We ran r²SCAN+U on BaFeSi2O6 (No. 2) and found that its volume is 15 Å³/atom.

When Cs2Mg(TeO3)2 (No. 166) is calculated with DD-r²SCANH with spin-orbit coupling, the calculated band gap is 6.4 eV.

When AgBa2O3 (Immm) is calculated with DFT-r2SCAN, the formation energy is -2.0 eV/atom.

When the cesium strontium bromide Cs3SrBr5 (No. 15) is calculated with r²SCAN+rVV10, the volume is 42 Å³/atom.

When SrCaSn2N4 (R-3m) is calculated with r²SCAN+rVV10, the density is 6.42 g/cm³, the energy above competing phases is 32 meV/atom and the cohesive energy is 4.38 eV/atom.

When the lithium cadmium germanide Li2CdGe (No. 225) is calculated with DFT-r2SCAN, the volume is 16 Å³/atom.

We ran DFT-PBE on hP16-tungsten triboride (No. 194) and found that its formation energy is -0.3 eV/atom.

We ran DFT-r2SCAN on potassium ferrate(V) (No. 42) and found that its largest atomic moment is 2.06 μB, its magnetisation is 0.00 T and its lead of parallel spins over the best other order is -6 meV per magnetic atom.

When the cesium cobalt sulfide Cs2Co3S4 (No. 72) is calculated with DFT-r2SCAN, the spin polarisation of a current along its best direction is 0.0 %, the largest altermagnetic splitting is 0.00 eV and the mean altermagnetic splitting is 0.000 eV.

We ran DFT-r2SCAN on the sodium manganese antimonide Na3Mn4Sb4 (No. 99) and found that its formation energy is -0.4 eV/atom.

We ran r²SCAN+rVV10 on the mercury molybdenum telluride HgMoTe (No. 69) and found that its net magnetic moment is 0.0 μB/atom.

When LiGaO2 (Pna21) is measured, the band gap is 5.2 eV. We ran DFT-r2SCAN on lithium gallate (No. 141) and found that its calculated band gap is 4.2 eV.

We ran DFT-HSE06 on the vanadium rhenium chloride VReCl6 (No. 149) and found that its calculated least direct gap is 2.09 eV and its density is 3.35 g/cm³.

When hollandite KIr4O8 (No. 87) is calculated with DFT-PBE, the formation energy is -0.8 eV/atom.

We ran r²SCAN+rVV10 on K2SrI4 (I-42d) and found that its net magnetic moment is 0.0 μB/atom.

When Lu3Zn2F13 (C2/m) is calculated with DFT-PBE, the net magnetic moment is 0.0 μB/atom.

When the strontium cobalt oxide SrCo3O6 (No. 163) is calculated with r²SCAN+U, the volume is 12 Å³/atom.

When Zr3Os intermetallic (No. 121) is calculated with DFT-r2SCAN, the density is 9.26 g/cm³, the energy above competing phases is 16 meV/atom, the cohesive energy is 6.59 eV/atom and the states at Fermi level is 1.20 per eV per atom.

We ran DFT-PBE on KCuCoS3 (Cmcm) and found that its net magnetic moment is 0.1 μB/atom.

When Ca3AsN (No. 62) is calculated with an optimally tuned hybrid with spin-orbit coupling, the calculated band gap is 2.0 eV.

When the cesium beryllium platinum selenide Cs2Be2PtSe4 (No. 12) is calculated with DFT-r2SCAN, the bulk modulus is 36 GPa, the shear modulus is 21 GPa and the Young's modulus is 52 GPa.

When cesium hexachlororhenate (No. 225) is calculated with r²SCAN+rVV10, the density is 4.20 g/cm³, the energy above competing phases is -134 meV/atom and the cohesive energy is 3.65 eV/atom.

We ran PBE0 on HgW2Se4 (P-3m1) and found that its band gap by PBE0 is 1.46 eV.

When Sc2Al (P63/mmc) is calculated with DFT-r2SCAN, the formation energy is -0.4 eV/atom.